First-principles data

When Cu_Zn^0 (next to 10 Cu and 4 Zn) in tetragonal Cu-Zn compound Cu4Zn3 in I4/mmm (in the zinc-rich limit, using a cell of 35 atoms) is calculated with WC (remark: doubtful: it includes the strain energy of another functional's geometry), the defect formation energy is 0.58 eV.
When orthorhombic Al3P2Sb in Imm2 is calculated with OFR2 (remark: doubtful: it includes the strain energy of another functional's geometry), the energy of formation is -0.47 eV/atom.
We ran PBEsol+DMFT on TiNi6Zn in P4/mmm and found that its largest lasting moment of a d shell in the paramagnet is 0.157 μB and its largest instantaneous moment of a d shell is 1.617 μB.
We ran DFT-r2SCAN on V_Cd^0 (site 2 of 3) in triclinic Mg3Cd3Se4Te2 in P1 (periodic cell with 24 atoms) (remark: doubtful: the moment doesn't fit the electron count, so bands are partly filled on this k-mesh) and found that its net spin moment of the cell is 1.65 μB and its largest spin moment on one atom is 0.232 μB.
When rhombohedral sodium chromium fluoride NaCrF6 in R-3 is calculated with sX-LDA, the largest spin moment on one atom is 1.439 μB.
We ran MVS on Sb_Pd (site 2 of 3) in tetragonal PdS (6.25% Sb doping) and found that its computed gap between filled and empty levels is 0.000 eV.
We ran DFT-PBEsol on Au substituting for Ir (next to 3 Co and 9 Ir) in Ir3Co in C2/m (1 in 27) and found that its lattice constant a is 4.645 Å, its lattice constant b is 2.681 Å, its lattice constant c is 8.715 Å, its mean distance from the doped site to its 12 nearest neighbours is 2.713 Å and its change in volume per atom is 0.593 %.
When a (111)-oriented film of yttrium aluminum carbide Y6Al2C (about 11 Å thick, orientation given in the ordered crystal's axes, with gallium in place of the outermost aluminum) is calculated with DFT-HSE06 (remark: doubtful: this k-mesh is coarse for a metal), the work function is 3.53 eV.
We ran DFT-PBEsol on tetragonal Ba-Zn-Al-Sn compound BaZn2AlSn in I4mm and found that its energy of formation is -0.34 eV/atom.
We ran DFT-r2SCAN on a tetragonal Sr2MnTeO6(100) slab in I4/m (8.4 Å thick film) (remark: not the ground state) and found that its net moment is 0.37 μB/atom.
We ran r2SCAN+rVV10 on P_S (next to 4 Cd) in trigonal cadmium mercury zinc sulfide Cd3Hg2ZnS6 in P3m1 (1 in every 18 substituted) (remark: doubtful) and found that its net spin moment of the cell is 0.499 μB and its largest spin moment on one atom is 0.112 μB.
We ran MACE-MPA-0+D3(BJ) (machine-learned potential) on a sheet of HfS2 in R-3m (2 layers) and found that its cleavage energy is 0.36 J/m2.
We ran BEEF-vdW on W_Mo (next to 2 Mo and 6 Ta) in tetragonal Ta-Mo compound Ta3Mo5 in P4/mmm (1 in every 20 substituted) (remark: doubtful: it includes the strain energy of another functional's geometry) and found that its substitution energy is 0.13 eV.
We ran DFT-r2SCAN on a neutral Ge vacancy (9-fold site) in Ca5Ge3H in I4/mcm (36-atom cell) and found that its largest shift of a host atom is 0.191 Å.
We ran DFT (LDA) on an orthorhombic zirconium chromium nitride Zr2CrN3(001) slab in Immm (9.3 Å thick film) and found that its net moment is 0.49 μB/atom.
We ran rev-vdW-DF2 on rhombohedral hafnium niobium vanadium carbide HfNbV2C4 in R3m (remark: doubtful: it includes the strain energy of another functional's geometry) and found that its energy of formation is -0.66 eV/atom.
When a (001)-oriented film of scandium aluminum nitride ScAlN2 (parent-cubic {100} orientation, thickness of about 8 Å, with replacement of the outermost scandium by gallium) is calculated with optB86b-vdW, the electron affinity is 4.45 eV.
When a tetragonal platinum palladium antimonide Pt4Pd3Sb(100) slab in I4/mmm (6.0 Å thick film) is calculated with HSE12s, the density of states within about 0.2 eV of the Fermi level is 0.615 states/eV per atom.
We ran PET-OMAD-S (machine-learned potential) on monoclinic Au-Zn-Sn compound Au8Zn2Sn in C2/m and found that its volume is 16.9 Å³/atom.
We ran mTASK on Ag2CdGeTe4 in I-4 and found that its mean electron mass is 0.10 m_e.
We ran DFT-HSE06 on the (11-20) surface of KGdS2 in R-3m (4.0 Å film) and found that its electron affinity is 1.94 eV.
When the (110) surface of K2PdF4 in C2/m (10.0 Å film) is calculated with DFT-HSE06, the mean distance to the nearest neighbour is 2.152 Å, the distance between the film's outermost nuclei is 8.786 Å and the shortest distance between two atoms is 1.951 Å.
We ran HISS on Zr_Ca in tetragonal calcium rhodium germanide CaRhGe3 in I4mm (1 in every 5 substituted) and found that its density of states within about 0.4 eV of the Fermi level is 0.241 states/eV per atom.
We ran DFT-HSE06 on V_In^0 (next to 2 As and 2 P) in orthorhombic In4P3As in Pmm2 (pure-element reservoirs, 32-atom supercell) (remark: doubtful: it includes the strain energy of another functional's geometry) and found that its defect formation energy is 4.97 eV.